We ran ωB97M-V//ωB97X-D3(BJ) on the gas-phase dissociation HfO(OH)2⁺ → Hf(OH)2 + O⁺ (remark: not checked against measurements) and found that its dissociation energy at 0 K is 11.47 eV.
We ran ωB97M-V//ωB97X-D3(BJ) on the gas-phase dissociation RhCp(CO)(NCMe)⁺ → Rh(CO)(NCMe)⁺ + Cp (NCMe: acetonitrile) (remark: not checked against measurements; a ground state's spin is unsure) and found that its dissociation energy at 0 K is 3.43 eV.
We ran ωB97M-V//ωB97X-D3(BJ) on the gas-phase dissociation Hf(OMe)3⁺ → Hf(OMe)2 + OCH3⁺ (rearranged) (remark: not checked against measurements) and found that its dissociation energy at 0 K is 5.95 eV.
We ran ωB97M-V//ωB97X-D3(BJ) on the gas-phase Cl-loss channel [GeCl(NH₂)₃]⁺ → [Ge(NH₂)₃]⁺ + Cl (remark: not checked against measurements) and found that its dissociation energy at 0 K is 1.26 eV.